DFT results

PuPb2 [I41/amd], neutral carbon interstitial, cell size N_atoms = 24; DFT-PBEsol; density of states within about 0.4 eV of the Fermi energy 2.242 states/eV per atom; spin polarization near E_F 74.77 %; total magnetic moment per cell 43.4 μB; maximum local spin moment 5.221 μB
LaNi2Al5 [Immm], Cu substituting for Ni, 1 in 8; DFT-r2SCAN; density of states within about 0.4 eV of the Fermi energy 0.318 states/eV per atom
NbMo3S4Se4 [Pmm2]; optB88-vdW; density of states within about 0.4 eV of the Fermi energy 0.344 states/eV per atom
SrIr5Zn7 [C2], gallium atom occupying a zinc lattice site (next to 4 Ir and 6 Zn), 1 of 14 replaced; OFR2; density of states within about 0.4 eV of the Fermi energy 0.552 states/eV per atom
MnFe6Ge [P-6m2], chromium atom occupying an iron lattice site (site 2 of 2), 1 of 18 replaced; DFT-PBEsol (remark: doubtful); density of states within about 0.4 eV of the Fermi energy 1.083 states/eV per atom; spin polarization near E_F -1.87 %; total magnetic moment per cell 16.11 μB; maximum local spin moment 2.393 μB
SnS [Amm2], Cl substituting for S (4-fold site), 1 in 12; r2SCAN+rVV10; density of states within about 0.4 eV of the Fermi energy 0.147 states/eV per atom
Ba7Bi3O2 [I4/mmm], tungsten atom occupying a bismuth lattice site (9-fold site), 1 of 6 replaced; BEEF-vdW; density of states within about 0.4 eV of the Fermi energy 0.432 states/eV per atom
Mg4AuSn [R-3m], neutral gold self-interstitial, cell size N_atoms = 24; DFT-PBEsol; density of states within about 0.4 eV of the Fermi energy 0.357 states/eV per atom
Y3O [P6322], neutral missing oxygen atom, cell size N_atoms = 24; DFT-r2SCAN; density of states within about 0.4 eV of the Fermi energy 1.134 states/eV per atom
Hf3SnS4Se2Te2 [Cm]; DFT (LDA); density of states within about 0.4 eV of the Fermi energy 0.218 states/eV per atom
Pt3CuAl2 [P4/mmm], Ag substituting for Cu, 1 in 4; DFT (LDA); density of states within about 0.4 eV of the Fermi energy 0.311 states/eV per atom
Y8GeAs4S3 [R-3m], tin atom occupying an arsenic lattice site (site 2 of 2), 1 of 8 replaced; DFT-PBEsol; density of states within about 0.4 eV of the Fermi energy 0.248 states/eV per atom